Calculated properties

Formula; Symmetry; Case; Theory; Remark; E_f(q = -1, E_F = E_VBM) [eV]; E_f(q = -3, E_F = E_VBM) [eV]; Formation energy for E_F in the middle of the band gap [eV]
HfZrO4; P-1; Li at the Hf position (Li_Hf), an ordered alloy, in the growth that favours it most, with chemical potentials relative to the elements of -2.77 eV for Li and -9.21 eV for Hf; r²SCAN with HSE06 band edges; not checked against measurements; 6.03; 9.05; 0.98